Calculated properties

formula, space group, case, functional, remark, result
Be4CaMgP4, P-3m1, -, r²SCANh, -, formation energy -0.73 eV per atom
O7RuTi2, Cm, -, r²SCAN+rVV10, -, volume 11.0 Å³ per atom
(112) Al4CoY surface, Cmcm, spin polarization neglected, r²SCAN, -, surface energy 1.54 J/m²
Sc3Te6Y, Pm, -, r²SCAN+rVV10, -, net magnetic moment 0.00 μB per atom
AgBi2O6Sb, P-1, -, r²SCAN+rVV10, -, computed band gap 2.41 eV
GdBiO3, P63cm, -, r²SCAN, -, density 8.41 g/cm³; energy above competing phases 147 meV/atom; cohesive energy 5.35 eV/atom
Cu2O3Ta, P-31m, -, r²SCAN, -, computed band gap 0.00 eV
Cu2F2O, Fddd, -, r²SCAN+rVV10, -, volume 14.0 Å³ per atom
Mn2O6Zr, P42/mnm, -, r²SCAN, -, volume 10.4 Å³ per atom
InKS10Sn4, C2/m, orbitals: In K S Sn, r²SCAN+rVV10, -, share of Sn p at the top of a free layer's filled states 0.00 %; share of In s at the bottom of a free layer's empty states 3 %; share of In p at the bottom of a free layer's empty states 0.00 %; share of K s at the bottom of a free layer's empty states 1 %; share of S s at the bottom of a free layer's empty states 1 %; share of S p at the bottom of a free layer's empty states 50 %
ZrPtGe, Pnma, -, r²SCAN+D4, -, bulk modulus 186 GPa
Fe11MoTb, Imm2, -, r²SCAN, 4f moments left out, net magnetic moment 2.00 μB per atom